Within PBEsol, AuGeAs₂ in C2/m (+3% biaxial strain parallel to (100), zero out-of-plane strain) (remark: without LO-TO splitting) is found to have a maximum zone-center phonon frequency (no LO-TO splitting) of 223 cm^-1.